Pb6Se3S2 (space group C2/m)
functional: HSE
volume: 29 Å3/atom